DFT results

Crystal; Space group; System; Functional; Surface energy [J/m2]
MgO2Zn(110); P4/mmm; 8.6 Å thick; MACE-MPA-0 (machine-learned potential); 0.68
CuS2(001); Pa-3; 5.7 Å thick; PET-OMat-S (machine-learned potential); 0.12